DFT results

| Compound | Symmetry | System | Functional | Remark | Result |
|---|---|---|---|---|---|
| cubic gallium phosphide | - | interstitial magnesium, in the growth that favours it most, with chemical potentials relative to the elements of -0.67 eV for Mg | r²SCAN with HSE06 band edges | a lower state may be missing; not checked against measurements | formation energy with Fermi level at valence band top (charge +2) 0.36 eV; formation energy with Fermi level at valence band top (charge +1) 2.46 eV; formation energy with Fermi level at valence band top (charge 0) 3.83 eV; formation energy with Fermi level in mid gap 2.62 eV |
| tetragonal zirconia | - | nickel-for-zirconium substitution, with the pure elements as reservoirs | HSE06 | an unsure finite-size correction; a hybrid suits this metal reservoir poorly; not checked against measurements | formation energy with Fermi level at valence band top (charge +6) 2.08 eV |
| calcium fluoride (CaF$_2$) | Fm$\bar{3}$m, No. 225 | gallium-for-calcium substitution, in the growth that favours it most, with chemical potentials relative to the elements of 0 eV for Ga and -4.95 eV for Ca | r²SCAN with HSE06 band edges | an unsure finite-size correction; not checked against measurements | formation energy with Fermi level at valence band top (charge -4) 35.21 eV; formation energy with Fermi level at valence band top (charge -5) 45.26 eV |
| GaAl$_7$N$_8$ | Cm, No. 8 | tungsten-for-aluminum substitution, an ordered alloy, on the 4b site with 4 N neighbours at a mean 1.89 Å, with the pure elements as reservoirs | HSE06 | a hybrid suits this metal reservoir poorly; not checked against measurements | formation energy with Fermi level at valence band top (charge -1) 11.37 eV; formation energy with Fermi level at valence band top (charge -2) 16.31 eV |
| boron nitride (BN) | F$\bar{4}$3m, No. 216 | tungsten-for-boron substitution, in the growth that favours it most, with chemical potentials relative to the elements of 0 eV for W and -1.6 eV for B | r²SCAN with HSE06 band edges | not converged with the cell's size; an unsure finite-size correction; not checked against measurements | formation energy with Fermi level at valence band top (charge +3) 5.43 eV; formation energy with Fermi level at valence band top (charge +2) 5.70 eV |
| cubic La2O3 | Ia-3 | Ge on La's site, on the 8a site with 6 O neighbours at a mean 2.45 Å, with chemical potentials relative to the elements of 0 eV for Ge and 0 eV for La | r²SCAN with HSE06 band edges | not checked against measurements | formation energy with Fermi level at valence band top (charge +1) 3.62 eV; formation energy with Fermi level at valence band top (charge 0) 7.02 eV; formation energy with Fermi level at valence band top (charge -1) 9.46 eV; formation energy with Fermi level in mid gap 6.08 eV |
| GeSi$_3$ | P$\bar{4}$m2, No. 115 | zirconium-for-germanium substitution, an ordered alloy, in the growth that favours it most, with chemical potentials relative to the elements of -1.99 eV for Zr and 0 eV for Ge | r²SCAN with HSE06 band edges | the defect may not keep this charge in a larger cell; not checked against measurements | formation energy with Fermi level at valence band top (charge +1) 4.45 eV; formation energy with Fermi level at valence band top (charge -1) 5.64 eV |
| rutile tin dioxide | P4$_2$/mnm, No. 136 | interstitial tantalum, in the growth that favours it most, with chemical potentials relative to the elements of -3.92 eV for Ta | r²SCAN with HSE06 band edges + a hydrogenic model with r²SCAN's band mass | a lower state may be missing; not checked against measurements | formation energy with Fermi level at valence band top (charge +2) -0.28 eV; formation energy with Fermi level at valence band top (charge +1) 2.48 eV; formation energy with Fermi level at valence band top (charge 0) 5.30 eV |
| α-SnO | P4/nmm | Si on O's site, in the growth that favours it most, with chemical potentials relative to the elements of -3.29 eV for Si and -2.93 eV for O | r²SCAN+rVV10 with HSE06 band edges | an unsure finite-size correction; not checked against measurements | formation energy with Fermi level at valence band top (charge 0) 7.17 eV; formation energy with Fermi level at valence band top (charge -2) 7.93 eV; formation energy with Fermi level in mid gap 7.17 eV |
| B3 aluminum arsenide | - | interstitial tungsten, in the growth that favours it most, with chemical potentials relative to the elements of 0 eV for W | r²SCAN with HSE06 band edges | a lower state may be missing; an unsure finite-size correction; not checked against measurements | formation energy with Fermi level at valence band top (charge +3) 2.59 eV |
| bixbyite In2O3 | Ia-3 | Pd on In's site, on the 8a site with 6 O neighbours at a mean 2.18 Å, in the growth that favours it most, with chemical potentials relative to the elements of -0.08 eV for Pd and -2.98 eV for In | r²SCAN with HSE06 band edges + a polaron self-interaction correction | not checked against measurements | formation energy with Fermi level at valence band top (charge 0) 0.55 eV |
| anatase (titanium dioxide) | - | interstitial ruthenium, with the pure elements as reservoirs | HSE06 | a lower state may be missing; a hybrid suits this metal reservoir poorly; not checked against measurements | formation energy with Fermi level at valence band top (charge +3) -6.72 eV; formation energy with Fermi level at valence band top (charge +2) -4.15 eV |